Calculated properties

compound & symmetry & system & functional & remark & result \\
\hline
2H-MoTe2 & P63/mmc & interstitial H & HSE06 & - & ZPL for capture of a valence-band hole (initial charge state 0) 0.75 eV; lattice relaxation energy for hole capture by the 0 charge state 0.39 eV; mean phonon energy E$_{ph}$ for capture of a hole by the 0 charge state 16 meV; lower limit on the Huang–Rhys factor for hole capture by a center of charge 0 25.0; classical barrier for nonradiative hole capture in charge state 0 0.08 eV; vertical emission energy for radiative hole capture by the 0 state 0.36 eV \\
H2O adsorbed on Al-terminated NiAl(100) & - & - & detailed balance with unit sticking on r²SCAN+rVV10//rev-vdW-DF2 & the same calculation in rev-vdW-DF2 missed its lab check on binding energies & log10 of the desorption rate constant in s⁻¹ at 200 °C 5.2; log10 of the desorption rate constant in s⁻¹ at 300 °C 7.0; log10 of the desorption rate constant in s⁻¹ at 400 °C 8.1 \\
bare AlN(10-10) & - & ordered monolayer of the phosphonic acid C7H9O3P (R-PO(OH)2 → RPO3H* + H*, R = benzyl, H* on a surface anion), 4.32 molecules per nm², 2 per cell & r²SCAN+rVV10 on rev-vdW-DF2 geometries & not checked against measurements; protons moved, so the layer isn't quite the equation's product; the molecules pull a cation off the surface, and may etch it & energy change per molecule on reaction of the gas with the uncoated surface (negative if energy is released) -6.31 eV \\
the reaction N2H4* → NH2NH* + H* on Ru(0001) precovered with 5.9 C2H5 per nm² & - & 1.02 nm² cell & RPBE//rev-vdW-DF2 & not checked against measurements & reaction energy with each species adsorbed separately -0.81 eV \\
(101)-oriented alpha-cristobalite SiO$_2$ with 4.9 Q3 Si-OH surface sites per nm² & - & band of the umbrella of CH3 bonded to N (4 modes per cell) at the reacting site after the step O-SiMe3* + SiH(NMe2)3 → O-SiH(NMe2)2* + SiMe3(NMe2) (earlier: SiMe3(NMe2) binds at O-H and loses NMe2 as HNMe2), supercell cross-section 1.6 nm² & PBEsol & not checked against measurements; the product may have lower forms; rough, from few k-points & in-plane infrared intensity I$_x$ + I$_y$ per cell 11 km/mol \\
dinickel silicide & Pnma & vacancy-mediated Os diffusion, substitutional on the Ni site, paired with a Ni vacancy, b < a < c setting & r²SCAN & - & Bader charge on Os at the saddle point -1.30 e; μ(Os) at the transition state 0 Bohr magnetons; saddle-point relaxation volume 2.0 Å3; minimum Os-Si distance at the transition state 2.30 Å; minimum Os-Ni distance at the transition state 2.56 Å \\
oxidation of the Ge–Si linkage in the SiGe model compound Ge(OH)$_3$–SiH$_3$ with AcOOH in H2O & - & 1 M etchant, +3 explicit H2O, multi-step oxidation & ωB97M-V/SMD//B3LYP-D4 & this method missed its lab check & electronic energy of the first transition state relative to the separated reactants (Si-O forms, Ge-Si breaks and 3 H transfers) 12.8 kJ/mol; electronic energy of the intermediate relative to the separated reactants (with the bond broken and nothing in its place) -60.5 kJ/mol; electronic energy of the second transition state relative to the separated reactants (Ge-O forms, O-O breaks and H transfer) -25.5 kJ/mol \\
monoclinic zirconium oxide & P2$_1$/c & (Ta$_{\mathrm{Zr}}$–Si$_{\mathrm{Zr}}$) defect complex, charge +1, atom: O with 1 Si at 1.69 Å and 3 Zr at 2.41 to 2.84 Å, 1.7 Å from the defect & HSE06 ΔSCF on r²SCAN geometries & such values missed their lab check & oxygen 1s core-electron binding energy minus its value at the same site in the defect-free lattice 0.53 eV; O 1s BE shift referenced to the mean over O sites in the pristine host 0.78 eV \\
dissociation of adsorbed Al(CH$_3$)$_2$Cl into Al(CH$_3$)$_2$* and Cl* on Al-terminated Al$_3$Ti(110) bearing 3.6 CH$_3$CH(CH$_3$)O per nm² & - & cell cross-section 1.4 nm^2 & rev-vdW-DF2 & this method missed its lab check on clean surfaces' barriers; the layer rearranges into a higher form than its reference, and a lower one may exist; an adsorbed state may be short-lived; the saddle has no imaginary mode on a rigid slab & forward activation barrier from the adsorbed reactant 0.50 eV \\
three-reactant thermal ALD of tungsten on the W(110) facet, with a WBr5 dose, then a NH3 dose, then a H2 dose & - & doses: 10 Pa for 2 s then 100 Pa for 10 s then 100 Pa for 10 s, with 5 s purges & a mean-field microkinetic model on optB88-vdW//rev-vdW-DF2 (worse than guessing on published processes) & this model missed its lab check; depends on steps whose barriers are unknown; saturation is unsure, as dense layers rebuild the surface; no growth of W; that may be false, as this functional puts deposition too far uphill & net W atom uptake per ALD cycle at 100 °C 0.00 atoms/nm²; net W atom uptake per ALD cycle at 300 °C 0.00 atoms/nm²; net W atom uptake per ALD cycle at 400 °C -0.018 atoms/nm² \\
amorphous indium gallium zinc oxide with an atomic ratio of In:Ga:Zn = 2:3:1 & - & nearest metal to an H on metal at an O vacancy holding one H (charge -1; with two electrons trapped on metals) & HSE06 ΔSCF on r²SCAN geometries & not checked against measurements; a learned potential made the glass; some sites may ionize in a larger cell; some sites include a lasting rearrangement of the glass; most sites are probably less stable than at charge +1 & 1σ scatter in ΔE$_B$(Zn 2p) over 4 sites where the atom is Zn 0.40 eV \\
dimolybdenum carbide & Pbcn & Li$_{\mathrm{Mo}}$ center & optB86b-vdW on r²SCAN geometries & not checked against measurements & dissolution energy of Li with elemental bulk Li and Mo as reference states 0.80 eV \\
clean wz-ZnO(10$\bar{1}$0) surface & - & reacted BCl3 (split into BCl2 (on O and Zn) and Cl (on Zn)), adsorption density 0.75 nm⁻² & r²SCAN on r²SCAN+rVV10 geometries & other products may be lower & ΔE$_{vac}$ relative to the adsorbate-free surface 0.12 eV \\
RhH(PF$_3$)$_4$ on Rh(111) with 1.9 preadsorbed PF$_3$ per nm² & - & cell cross-section 1.57 nm^2 & RPBE//rev-vdW-DF2 & the same calculation in rev-vdW-DF2 missed its lab check on clean surfaces; it binds differently on the clean surface & coverage-induced change in adsorption energy from the clean surface (positive if weaker) -0.38 eV \\
gas-phase dissociation NbCl5(OMe2)⁺ → NbCl4(OMe2) + Cl⁺ & - & - & ωB97M-V//ωB97X-D3(BJ) & not checked against measurements & dissociation energy (T = 0 K) 6.13 eV \\
Sb on Si's site near the interface of SiO2 on Si0.75Ge0.25(001) strained to Si & - & 1.7 Å into the amorphous SiO2 from interface 1, at a site bonded to 4 O, Fermi level at the VBM of Si0.75Ge0.25, against rhombohedral Sb and Si & HSE06 & one site in one model; includes a wider rearrangement of the stack; not checked against measurements & formation energy of the defect with charge q = +1 5.08 eV; formation energy of the defect with charge q = 0 5.14 eV \\
nitrogen substituting for silicon with added hydrogen close to the interface between Si$_4$O$_5$N$_2$ and Si(001) & - & 3.9 Å from interface 1 on the Si side & HSE06 & one site in one model & spin-only total magnetic moment of the supercell, charge state 0 0.00 Bohr magnetons \\
scission of the Si-N bond of Si(OH)$_3$-NHSiH$_3$ (a Si3N4 model cluster) by OH⁻ in aqueous solution & - & 6 added explicit waters, c(etchant) = 1 mol/L, along the associative path & r²SCAN-D4/SMD//B3LYP-D4 & this method missed its lab check & Gibbs energy change ΔG for forming the prereaction complex from the separated reactants at 25 °C -25.1 kJ/mol; Gibbs energy change at 25 °C on going from the separated reactants to transition state 1 (Si-O formation accompanied by 2 H transfers) 37.0 kJ/mol; ΔG of the first intermediate (adduct) vs. separated reactants at 25 °C 15.1 kJ/mol; ΔG‡ of TS2 (2 H transfers) measured from the separated reactants at 25 °C 30.8 kJ/mol; Gibbs free energy change from the separated reactants to the second intermediate, an adduct, at 25 °C 10.6 kJ/mol; ΔG(separated reactants → product complex) at 25 °C -53.0 kJ/mol \\
sublimation Fe2(C4H14NSi2)4(s) → Fe2(C4H14NSi2)4(g) (C4H14NSi2 has SMILES C[SiH](C)[N-][SiH](C)C) & - & crystalline molecular solid, P$\bar{1}$ symmetry, primitive-cell Z = 1 & rev-vdW-DF2 & this method missed its lab check on differences between like compounds; the crystal's bond lengths may be wrong, to judge by measurements & ΔZPE of sublimation -4.7 kJ/mol \\
rhombohedral LaAlO3 & R-3c & N on O's site next to Si on Al's site, charge +4, C1 symmetry, local vibrational mode: the 3rd highest of 5 found about its light atoms, shared by the defect's N and Si & r²SCAN & - & proportion of the vibrational mode's kinetic energy localised on the nitrogen of the defect 0.30; proportion of the vibrational mode's kinetic energy localised on the silicon of the defect 0.29; KE(O)/KE(mode) for O at 1.60 Å from defect Si (higher ratio of 2 such atoms) 0.20; mode kinetic energy fraction on O at 1.60 Å from the defect Si atom (lower value of 2 such neighbors) 0.14; squared amplitude of the normalised mass-weighted eigenvector on one O atom at a distance of 1.45 Å from the defect N 0.03; polar angle θ of the displacement relative to c (defect N) 51 deg \\
Al dangling bond (backed by three N) with added NH2 near the interface of Si3N4 on the polar faces of Al0.25Ga0.75N & - & 0.7 Å from interface 1 on the Al$_{0.25}$Ga$_{0.75}$N side, metal-face Al$_{0.25}$Ga$_{0.75}$N(0001) in contact with Si$_3$N$_4$ & HSE06 & one site in one model; shallow levels aren't counted; a lower structure may be missing; its depth differs with its charge & thermodynamically stable charge state for all Fermi levels in the Al$_{0.25}$Ga$_{0.75}$N gap 0.00 e \\
amorphous In-Ga-Zn oxide (In:Ga:Zn = 2:1:2) & - & O atom (bonded to 1 In and 2 Ga; 3.69 Å from the defect) at interstitial H (charge +1; as a hydroxyl; nearest metals In at 2.6 Å, In at 2.7 Å, Ga at 2.7 Å, In at 2.8 Å and In at 3.0 Å) & LAK on r²SCAN geometries & such values missed their lab check; a learned potential made the glass & ¹⁷O quadrupole coupling constant (C_Q) 4.98 MHz \\
W/Ir(111) (single adatom, 1.5% biaxial compression) & - & - & transition-state theory on RPBE with r²SCAN+rVV10's prefactor & not checked against measurements & rate constant k$_{hop}$(25 °C) per path, easiest direction 80 s⁻¹; rate constant k$_{hop}$(100 °C) per path, easiest direction 11000 s⁻¹; rate constant k$_{hop}$(250 °C) per path, easiest direction 2.8e+06 s⁻¹; rate constant k$_{hop}$(400 °C) per path, easiest direction 6.2e+07 s⁻¹ \\
Mo(110) with no preadsorbed species & - & band of the antisymmetric W-Cl stretch of Cl bonded to Mo and W (one mode per cell) at the reacting site after the step WCl5 → WCl4* + Cl*, supercell cross-section 1.1 nm² & rev-vdW-DF2 & not checked against measurements; the product may have lower forms & per-cell infrared absorption intensity for light polarized normal to the surface 0.0 km/mol \\